With r2SCAN+rVV10, we obtain for Sb<sub>4</sub>SnTe<sub>7</sub> [#164] a hole mass (in the ab plane) of 0.085 m_e and a hole mass (along c) of 0.26 m_e.